DFT results

DFT (r2SCAN) gives a neutral magnesium monovacancy in magnesium orthogermanate (#70) (28-atom cell, from the pure elements) a formation energy of 9.28 eV.